Relaxed structures from a DFT study of SiH2I adsorbed on Si-terminated PtSi(011) (axes b < a < c) precovered with 6.3 I per nm²

They can include metastable forms and reference structures, such as a clean host or a free molecule. Learned potentials proposed many of the starting structures, and made any amorphous part.

A slab (H2I11Pt48Si49), relaxed in rev-vdW-DF2 with the first 48 atoms held:
110
Lattice="13.2958 0 0 -5.9615 11.8844 0 0 0 25" pbc="T T F"
Si 6.135 1.099 6
Si 12.101 1.52 6
Si 1.321 4.07 6
Si 7.286 4.491 6
Si -3.494 7.041 6
Si 2.472 7.462 6
Si 4.988 10.012 6
Si -2.342 10.433 6
Pt 3.877 0.831 6.859
Pt 8.06 2.352 6.859
Pt -0.938 3.802 6.859
Pt 3.245 5.323 6.859
Pt 7.544 6.773 6.859
Pt -1.569 8.294 6.859
Pt 2.729 9.744 6.859
Pt 6.912 11.265 6.859
Pt 10.164 0.376 7.21
Pt 1.167 1.826 7.21
Pt 5.35 3.347 7.21
Pt 9.648 4.797 7.21
Pt 0.535 6.318 7.21
Pt 4.834 7.768 7.21
Pt -4.279 9.289 7.21
Pt 0.019 10.739 7.21
Si 7.906 0.108 8.069
Si 10.422 2.658 8.069
Si 3.091 3.079 8.069
Si 5.607 5.629 8.069
Si -1.723 6.051 8.069
Si 0.793 8.601 8.069
Si 6.758 9.022 8.069
Si -4.021 11.572 8.069
Si 4.608 0.151 9.099
Si 7.124 2.701 9.099
Si -0.206 3.122 9.099
Si 2.31 5.672 9.099
Si 8.275 6.093 9.099
Si -2.505 8.643 9.099
Si 3.461 9.065 9.099
Si 5.977 11.615 9.099
Pt 0.567 0.984 9.958
Pt 4.866 2.433 9.958
Pt 9.049 3.955 9.958
Pt 0.051 5.405 9.958
Pt 4.234 6.926 9.958
Pt 8.533 8.376 9.958
Pt -0.58 9.897 9.958
Pt 3.719 11.347 9.958
Pt 6.946 0.464 10.283
Pt 11.172 1.969 10.264
Pt 2.154 3.451 10.272
Pt 6.358 4.935 10.281
Pt -2.69 6.407 10.282
Pt 1.534 7.914 10.286
Pt 5.808 9.369 10.296
Pt -3.26 10.873 10.281
Si 2.867 1.296 11.092
Si 8.93 1.648 11.107
Si -1.956 4.269 11.109
Si 6.522 7.227 11.119
Si -0.715 7.606 11.109
Si 1.697 10.217 11.127
Si 7.801 10.557 11.094
Si 4.136 4.627 11.152
Si 5.527 1.614 12.249
Si 0.761 4.621 12.225
Si 3.207 7.192 12.218
Si 4.419 10.539 12.223
Si -0.414 1.232 12.264
Si 8.052 4.176 12.261
Si 9.205 7.59 12.256
Si -1.597 10.144 12.308
Pt 10.571 0.97 13.035
Pt 1.564 2.436 13.021
Pt 5.687 3.871 12.99
Pt 10.051 5.335 13.036
Pt 0.393 11.283 13.043
Pt 0.897 6.926 13.067
Pt 5.176 8.339 13.112
Pt -3.936 9.884 13.085
Pt 3.573 0.443 13.2
Pt 7.894 1.892 13.234
Pt -1.177 3.421 13.193
Pt 3.026 4.954 13.249
Pt 7.3 6.415 13.185
Pt -1.771 7.872 13.225
Pt 2.474 9.381 13.225
Pt 6.696 10.831 13.17
Si 1.3 0.203 14.113
Si 3.761 2.782 14.133
Si 9.869 3.103 14.131
Si 7.426 8.697 14.15
Si -0.767 5.602 14.249
Si 0.217 9.072 14.171
Si 2.968 11.537 14.278
Si 4.518 6.448 14.48
I 6.591 5.159 15.6
I 6.884 0.877 15.672
I -2.666 6.901 15.721
I 0.349 4.644 16.289
I 0.583 0.646 16.432
I 4.24 10.997 16.369
Si 0.096 9.21 16.531
I 3.887 2.727 16.634
I 9.757 3.251 16.628
I 3.439 7.139 16.638
I 7.556 8.665 16.644
H 1.298 9.93 17.037
H 0.039 7.846 17.129
I -1.898 10.467 17.291

A slab (H2I11Pt48Si49), relaxed in rev-vdW-DF2 with the first 48 atoms held:
110
Lattice="13.2958 0 0 -5.9615 11.8844 0 0 0 25" pbc="T T F"
Si 6.135 1.099 6
Si 12.101 1.52 6
Si 1.321 4.07 6
Si 7.286 4.491 6
Si -3.494 7.041 6
Si 2.472 7.462 6
Si 4.988 10.012 6
Si -2.342 10.433 6
Pt 3.877 0.831 6.859
Pt 8.06 2.352 6.859
Pt -0.938 3.802 6.859
Pt 3.245 5.323 6.859
Pt 7.544 6.773 6.859
Pt -1.569 8.294 6.859
Pt 2.729 9.744 6.859
Pt 6.912 11.265 6.859
Pt 10.164 0.376 7.21
Pt 1.167 1.826 7.21
Pt 5.35 3.347 7.21
Pt 9.648 4.797 7.21
Pt 0.535 6.318 7.21
Pt 4.834 7.768 7.21
Pt -4.279 9.289 7.21
Pt 0.019 10.739 7.21
Si 7.906 0.108 8.069
Si 10.422 2.658 8.069
Si 3.091 3.079 8.069
Si 5.607 5.629 8.069
Si -1.723 6.051 8.069
Si 0.793 8.601 8.069
Si 6.758 9.022 8.069
Si -4.021 11.572 8.069
Si 4.608 0.151 9.099
Si 7.124 2.701 9.099
Si -0.206 3.122 9.099
Si 2.31 5.672 9.099
Si 8.275 6.093 9.099
Si -2.505 8.643 9.099
Si 3.461 9.065 9.099
Si 5.977 11.615 9.099
Pt 0.567 0.984 9.958
Pt 4.866 2.433 9.958
Pt 9.049 3.955 9.958
Pt 0.051 5.405 9.958
Pt 4.234 6.926 9.958
Pt 8.533 8.376 9.958
Pt -0.58 9.897 9.958
Pt 3.719 11.347 9.958
Pt 11.154 1.975 10.25
Pt 1.539 7.908 10.248
Pt 5.802 9.378 10.24
Pt 6.937 0.483 10.293
Pt 2.146 3.425 10.257
Pt 6.372 4.922 10.295
Pt -2.687 6.404 10.298
Pt -3.265 10.87 10.283
Si 2.901 1.281 11.133
Si -1.991 4.267 11.114
Si 4.137 4.605 11.088
Si 6.53 7.231 11.083
Si -0.708 7.598 11.116
Si 1.717 10.217 11.075
Si 7.794 10.552 11.087
Si 8.897 1.687 11.179
Si -0.441 1.234 12.213
Si 0.746 4.613 12.212
Si 3.239 7.17 12.247
Si 4.418 10.562 12.234
Si 5.591 1.631 12.33
Si 8.038 4.15 12.342
Si 9.195 7.546 12.254
Si -1.569 10.142 12.268
Pt 10.545 0.994 12.961
Pt 1.548 2.412 13.003
Pt 0.907 6.941 13.002
Pt 5.233 8.373 12.989
Pt 5.684 3.92 13.109
Pt 3.018 4.888 13.146
Pt 10.018 5.314 13.134
Pt 2.475 9.348 13.146
Pt -3.938 9.851 13.054
Pt 0.43 11.305 13.058
Pt -1.189 3.416 13.171
Pt 7.239 6.373 13.194
Pt -1.772 7.881 13.249
Pt 6.713 10.835 13.167
Pt 3.62 0.462 13.286
Pt 7.884 1.938 13.551
Si 4.932 6.164 14.098
Si 7.422 8.676 14.123
Si 0.242 9.062 14.144
Si 2.799 11.613 14.1
Si 1.201 0.272 14.169
Si 3.709 2.781 14.203
Si -0.799 5.633 14.182
Si 9.935 3.07 14.277
I -2.825 6.878 15.682
I -2.683 11.018 15.733
H 5.657 1.476 15.812
Si 7.03 2.047 15.794
I -0.086 0.804 16.226
I 0.428 5.007 16.248
I 3.956 6.815 16.281
I 3.668 10.953 16.318
I 7.434 8.626 16.618
I 0.28 9.094 16.638
I 3.36 2.83 16.678
I 10.363 3.122 16.735
H 7.83 1.324 16.818
I 6.862 4.35 16.766

A slab (H2I11Pt48Si49), relaxed in rev-vdW-DF2 with the first 48 atoms held:
110
Lattice="13.2958 0 0 -5.9615 11.8844 0 0 0 25" pbc="T T F"
Si 6.135 1.099 6
Si 12.101 1.52 6
Si 1.321 4.07 6
Si 7.286 4.491 6
Si -3.494 7.041 6
Si 2.472 7.462 6
Si 4.988 10.012 6
Si -2.342 10.433 6
Pt 3.877 0.831 6.859
Pt 8.06 2.352 6.859
Pt -0.938 3.802 6.859
Pt 3.245 5.323 6.859
Pt 7.544 6.773 6.859
Pt -1.569 8.294 6.859
Pt 2.729 9.744 6.859
Pt 6.912 11.265 6.859
Pt 10.164 0.376 7.21
Pt 1.167 1.826 7.21
Pt 5.35 3.347 7.21
Pt 9.648 4.797 7.21
Pt 0.535 6.318 7.21
Pt 4.834 7.768 7.21
Pt -4.279 9.289 7.21
Pt 0.019 10.739 7.21
Si 7.906 0.108 8.069
Si 10.422 2.658 8.069
Si 3.091 3.079 8.069
Si 5.607 5.629 8.069
Si -1.723 6.051 8.069
Si 0.793 8.601 8.069
Si 6.758 9.022 8.069
Si -4.021 11.572 8.069
Si 4.608 0.151 9.099
Si 7.124 2.701 9.099
Si -0.206 3.122 9.099
Si 2.31 5.672 9.099
Si 8.275 6.093 9.099
Si -2.505 8.643 9.099
Si 3.461 9.065 9.099
Si 5.977 11.615 9.099
Pt 0.567 0.984 9.958
Pt 4.866 2.433 9.958
Pt 9.049 3.955 9.958
Pt 0.051 5.405 9.958
Pt 4.234 6.926 9.958
Pt 8.533 8.376 9.958
Pt -0.58 9.897 9.958
Pt 3.719 11.347 9.958
Pt 6.948 0.468 10.281
Pt 11.159 1.964 10.296
Pt 2.139 3.441 10.265
Pt 6.359 4.925 10.281
Pt -2.689 6.418 10.281
Pt 1.545 7.929 10.271
Pt 5.812 9.376 10.287
Pt -3.273 10.873 10.282
Si 2.857 1.292 11.107
Si 8.924 1.641 11.12
Si -1.97 4.279 11.095
Si 4.119 4.622 11.109
Si 6.546 7.228 11.109
Si -0.7 7.599 11.092
Si 7.798 10.553 11.128
Si 1.707 10.228 11.152
Si -0.469 1.248 12.222
Si 3.216 7.209 12.225
Si -1.608 10.121 12.25
Si 4.417 10.549 12.217
Si 5.511 1.641 12.261
Si 8.046 4.203 12.257
Si 0.714 4.639 12.264
Si 9.209 7.577 12.308
Pt 1.517 2.455 13.036
Pt 5.651 3.948 13.035
Pt 0.902 6.946 13.021
Pt -3.96 9.868 13.041
Pt 0.339 11.276 12.991
Pt 10.522 0.939 13.111
Pt 10.027 5.37 13.085
Pt 5.215 8.365 13.068
Pt 3.541 0.476 13.234
Pt 7.849 1.971 13.187
Pt -1.228 3.414 13.17
Pt 3.013 4.939 13.193
Pt 7.257 6.402 13.225
Pt -1.78 7.849 13.2
Pt 2.497 9.383 13.248
Pt 6.702 10.875 13.226
Si 3.738 2.784 14.131
Si 9.833 3.11 14.15
Si -0.976 5.71 14.113
Si 0.226 9.065 14.133
Si 4.781 6.281 14.247
Si 7.438 8.719 14.172
Si 1.074 0.398 14.278
Si 3.16 11.389 14.476
I 7.041 0.779 15.602
I 6.791 5.168 15.723
I -2.877 11.002 15.672
I 3.421 6.849 16.285
I 0.02 1.295 16.368
I -0.262 5.271 16.434
Si 7.614 8.673 16.531
I 3.918 2.75 16.628
I 9.746 3.211 16.645
I 0.121 9.153 16.634
I 4.263 10.732 16.633
H 7.717 10.072 17.036
H 6.418 8.013 17.125
I -3.668 7.455 17.298

A slab (H2I11Pt48Si49), relaxed in rev-vdW-DF2 with the first 48 atoms held:
110
Lattice="13.2958 0 0 -5.9615 11.8844 0 0 0 25" pbc="T T F"
Si 6.135 1.099 6
Si 12.101 1.52 6
Si 1.321 4.07 6
Si 7.286 4.491 6
Si -3.494 7.041 6
Si 2.472 7.462 6
Si 4.988 10.012 6
Si -2.342 10.433 6
Pt 3.877 0.831 6.859
Pt 8.06 2.352 6.859
Pt -0.938 3.802 6.859
Pt 3.245 5.323 6.859
Pt 7.544 6.773 6.859
Pt -1.569 8.294 6.859
Pt 2.729 9.744 6.859
Pt 6.912 11.265 6.859
Pt 10.164 0.376 7.21
Pt 1.167 1.826 7.21
Pt 5.35 3.347 7.21
Pt 9.648 4.797 7.21
Pt 0.535 6.318 7.21
Pt 4.834 7.768 7.21
Pt -4.279 9.289 7.21
Pt 0.019 10.739 7.21
Si 7.906 0.108 8.069
Si 10.422 2.658 8.069
Si 3.091 3.079 8.069
Si 5.607 5.629 8.069
Si -1.723 6.051 8.069
Si 0.793 8.601 8.069
Si 6.758 9.022 8.069
Si -4.021 11.572 8.069
Si 4.608 0.151 9.099
Si 7.124 2.701 9.099
Si -0.206 3.122 9.099
Si 2.31 5.672 9.099
Si 8.275 6.093 9.099
Si -2.505 8.643 9.099
Si 3.461 9.065 9.099
Si 5.977 11.615 9.099
Pt 0.567 0.984 9.958
Pt 4.866 2.433 9.958
Pt 9.049 3.955 9.958
Pt 0.051 5.405 9.958
Pt 4.234 6.926 9.958
Pt 8.533 8.376 9.958
Pt -0.58 9.897 9.958
Pt 3.719 11.347 9.958
Pt 6.356 4.93 10.25
Pt 6.969 0.479 10.331
Pt 11.176 1.962 10.288
Pt 2.121 3.445 10.272
Pt -2.656 6.42 10.334
Pt 1.535 7.905 10.288
Pt 5.794 9.381 10.278
Pt -3.289 10.875 10.28
Si 2.853 1.302 11.079
Si -1.951 4.258 11.124
Si 4.111 4.622 11.069
Si 6.536 7.236 11.083
Si 1.711 10.202 11.123
Si 7.77 10.566 11.143
Si 8.962 1.65 11.169
Si -0.675 7.595 11.184
Si 8.037 4.207 12.197
Si 3.197 7.159 12.243
Si -1.61 10.137 12.208
Si 4.399 10.531 12.235
Si -0.441 1.224 12.272
Si 5.535 1.636 12.265
Si 0.725 4.592 12.265
Si 9.233 7.582 12.268
Pt 10.489 0.882 13.009
Pt 5.698 3.953 13.002
Pt 0.852 6.838 13.038
Pt 5.228 8.297 13.009
Pt 1.557 2.396 13.054
Pt 10 5.374 13.132
Pt -3.911 9.878 13.079
Pt 0.343 11.321 13.117
Pt 3.587 0.438 13.165
Pt 7.812 1.985 13.246
Pt -1.181 3.473 13.21
Pt 3.028 4.861 13.169
Pt 7.27 6.367 13.178
Pt 2.5 9.427 13.2
Pt -1.784 7.922 13.303
Pt 6.717 10.806 13.287
Si 1.338 0.188 14.145
Si 3.841 2.724 14.101
Si 4.978 6.082 14.075
Si -1.066 5.766 14.202
Si 7.57 8.579 14.211
Si 2.556 11.731 14.172
Si 9.243 3.525 14.486
Si -0.377 9.493 14.535
I 11.256 2.246 15.592
I 1.708 8.235 15.58
I 5.668 10.03 15.793
H -3.384 7.475 16.077
Si 8.738 8.375 16.259
I 4.684 2.32 16.384
I 8.217 4.493 16.541
I 4.524 6.242 16.514
H -4.188 9.791 16.497
I 1.109 0.747 16.577
I -0.751 5.625 16.678
I -1.309 10.247 16.726
I 2.49 11.859 16.684
I 7.715 7.752 18.439

A slab (I10Pt48Si48), relaxed in rev-vdW-DF2 with the first 48 atoms held:
106
Lattice="13.2958 0 0 -5.9615 11.8844 0 0 0 25" pbc="T T F"
Si 6.135 1.099 6
Si 12.101 1.52 6
Si 1.321 4.07 6
Si 7.286 4.491 6
Si -3.494 7.041 6
Si 2.472 7.462 6
Si 4.988 10.012 6
Si -2.342 10.433 6
Pt 3.877 0.831 6.859
Pt 8.06 2.352 6.859
Pt -0.938 3.802 6.859
Pt 3.245 5.323 6.859
Pt 7.544 6.773 6.859
Pt -1.569 8.294 6.859
Pt 2.729 9.744 6.859
Pt 6.912 11.265 6.859
Pt 10.164 0.376 7.21
Pt 1.167 1.826 7.21
Pt 5.35 3.347 7.21
Pt 9.648 4.797 7.21
Pt 0.535 6.318 7.21
Pt 4.834 7.768 7.21
Pt -4.279 9.289 7.21
Pt 0.019 10.739 7.21
Si 7.906 0.108 8.069
Si 10.422 2.658 8.069
Si 3.091 3.079 8.069
Si 5.607 5.629 8.069
Si -1.723 6.051 8.069
Si 0.793 8.601 8.069
Si 6.758 9.022 8.069
Si -4.021 11.572 8.069
Si 4.608 0.151 9.099
Si 7.124 2.701 9.099
Si -0.206 3.122 9.099
Si 2.31 5.672 9.099
Si 8.275 6.093 9.099
Si -2.505 8.643 9.099
Si 3.461 9.065 9.099
Si 5.977 11.615 9.099
Pt 0.567 0.984 9.958
Pt 4.866 2.433 9.958
Pt 9.049 3.955 9.958
Pt 0.051 5.405 9.958
Pt 4.234 6.926 9.958
Pt 8.533 8.376 9.958
Pt -0.58 9.897 9.958
Pt 3.719 11.347 9.958
Pt 6.968 0.478 10.347
Pt 11.167 1.962 10.296
Pt 2.122 3.445 10.28
Pt 6.353 4.926 10.26
Pt -2.661 6.421 10.347
Pt 1.538 7.904 10.296
Pt 5.79 9.387 10.28
Pt -3.276 10.868 10.26
Si 2.857 1.299 11.073
Si -1.957 4.259 11.124
Si 4.114 4.62 11.082
Si 6.524 7.241 11.073
Si 1.71 10.201 11.124
Si 7.782 10.563 11.082
Si 8.958 1.646 11.182
Si -0.671 7.589 11.182
Si -0.465 1.224 12.249
Si 8.014 4.195 12.202
Si 3.203 7.167 12.249
Si -1.615 10.137 12.202
Si 5.53 1.628 12.283
Si 0.723 4.593 12.261
Si 9.197 7.57 12.282
Si 4.39 10.535 12.261
Pt 5.681 3.941 13.04
Pt -3.948 9.883 13.04
Pt 10.466 0.884 13.056
Pt 1.537 2.387 13.062
Pt 0.837 6.827 13.057
Pt 5.205 8.33 13.062
Pt 3.568 0.435 13.163
Pt -1.181 3.483 13.205
Pt 3.021 4.869 13.177
Pt 9.962 5.362 13.159
Pt 7.236 6.377 13.163
Pt 2.486 9.425 13.204
Pt 6.688 10.811 13.177
Pt 0.333 11.304 13.159
Pt 7.808 1.968 13.27
Pt -1.82 7.91 13.27
Si 1.291 0.165 14.101
Si 3.805 2.723 14.114
Si 4.958 6.107 14.102
Si 7.472 8.665 14.113
Si -1.102 5.768 14.203
Si 2.565 11.709 14.203
Si 9.181 3.538 14.531
Si -0.447 9.48 14.531
I 11.244 2.264 15.564
I 1.616 8.207 15.564
I 0.836 0.388 16.54
I 4.408 2.307 16.466
I 4.503 6.331 16.541
I 8.076 8.248 16.465
I 8.081 4.207 16.656
I -0.873 5.658 16.692
I -1.547 10.149 16.656
I 2.793 11.602 16.692
